Computed values

When interstitial P at the Σ9 (114)[1-10] symmetric tilt grain boundary in bcc W (one P atom per 0.21 nm² of boundary, pulled along its normal at 0 K with the lateral lattice held, 34-site bicrystal 4.5 Å across at its narrowest with boundaries 13 Å apart, strain counted from the clean bicrystal's length) is calculated with r2SCAN meta-GGA, the distance between the W-W neighbours that the load stretches most (at the highest stress) is 3.75 Å, the radius of the largest void, to the nearest nucleus (at the highest stress) is 2.6 Å and the largest lateral slip between neighbouring atoms (at the highest stress) is 0.9 Å.